The band of the wag of PH2 bonded to P (one mode per cell) at the reacting site after the step PH3(g) + H* → PH2* + H2(g) (at a surface P atom; with one H on each dimer) on H-covered In0.5Ga0.5P(001)-2×2 (simulation cell of 1.3 nm²) was studied in rev-vdW-DF2 (remark: the product may have lower forms), where its ν̃_harm equals 692 cm⁻¹.
Within HSE06 on r2SCAN+rVV10 geometries, scandium- and tantalum-codoped HfO2, space group Pbcn (No. 60), cation-site fractions 12.5% Sc and 12.5% Ta (unstressed, disorder represented by a single Hf24Sc4Ta4O64 quasirandom cell) (remark: not checked against measurements) is found to have a HOMO offset relative to the polar orthorhombic Pca2_1 phase, with levels aligned at the anions of -0.35 eV and a conduction-band offset relative to the polar Pca21 phase (anion-aligned) of 0.19 eV.